Formula	Case	Theory	Remark	Initial-state Zn 1s binding-energy shift (relative to its element's mean in the defect-free film) [eV]	Initial-state Zn 1s binding-energy shift (relative to the same atom without the defect) [eV]
low-density non-crystalline InGaZnO4 (mass density 5.24 g/cm³)	Zn atom (bonded to 4 O; 1.93 Å from the defect) at an O vacancy (charge 0; the missing O was bonded to 2 Ga and 1 Zn; nearest metals Ga at 1.5 Å, Ga at 1.6 Å, Zn at 1.9 Å, Zn at 3.1 Å and Ga at 3.7 Å)	DFT (r2SCAN)	not checked against measurements; a learned potential made the glass; with the core hole its sign may differ	0.44	0.30